DFT results

HSE06 on r2SCAN geometries predicts that an In atom (bonded to 6 O at 2.12 to 2.29 Å) in amorphous InGaZnO4 (defect-free, quenched sample 4) (remark: such values missed their lab check, which had only other elements; a learned potential made the glass) has a ¹¹⁵In nuclear quadrupole coupling constant (C_Q) of 135 MHz.